MgSn2 (No. 15) by DFT-LDA => density of states within about 0.2 eV of the Fermi level 0.468 states/eV per atom
FeRh2In (No. 166), -1% (0001) biaxial strain by DFT (PBEsol) (remark: not the ground state) => density of states within about 0.4 eV of the Fermi level 0.919 states/eV per atom, highest zone-centre vibration of the computed cell 226.3 cm⁻¹, largest spin moment on one atom 3.290 μB, energy relative to the unstrained cell 3.149 meV/atom, mean in-plane stress, positive in tension -3.390 GPa